Q: What does r2SCAN on HSE06 geometries give for a Si substitutional on Al paired with interstitial N in aluminum nitride (charge -1, spin 1/2, about C1 symmetry, nucleus: N with 1 N at 1.47 Å, 1 Si at 1.71 Å and 3 Al at 2.00 to 2.22 Å, part of the defect, 1.71 Å from the atom with the most spin) (remark: this charge is never the stable one; in a test radical the isotropic part was over 25% off the all-electron value)?
A: The isotropic ¹⁴N hyperfine coupling a is -0.14 MHz and the axial ¹⁴N hyperfine coupling b (A∥ = a + 2b) is 0.13 MHz.

Q: What does DD-PBE0 on HSE06 geometries give for a B substitutional on Ga paired with a Li substitutional on Ga in gallium(III) nitride (charge -1, spin 1/2, about C1 symmetry, nucleus: N with 1 B at 1.65 Å and 3 Ga at 2.00 to 2.01 Å, 2.51 Å from the atom with the most spin)?
A: The isotropic ¹⁴N hyperfine coupling a is 15.0 MHz, the axial ¹⁴N hyperfine coupling b (A∥ = a + 2b) is 4.22 MHz, the quadrupole coupling eQVzz/h of ¹⁴N is 0.89 MHz and the net spin on the atom (in its Voronoi cell) is 0.079 electrons.

Task: estimate the DFT-HSE06 result for a Be substitutional on B paired with a H interstitial in zinc-blende boron nitride (charge -1, spin 1/2, about C3v symmetry, nucleus: N with 4 B at 1.55 to 1.57 Å, 3.19 Å from the atom with the most spin, mean of 3 alike) (remark: this charge is never the stable one).
Answer: isotropic ¹⁴N hyperfine coupling a 6.98 MHz, axial ¹⁴N hyperfine coupling b (A∥ = a + 2b) 0.48 MHz, quadrupole coupling eQVzz/h of ¹⁴N -0.29 MHz, field-gradient asymmetry η 0.11, net spin on the atom (in its Voronoi cell) 0.008 electrons and net s spin on the atom (in its PAW sphere) 0.002 electrons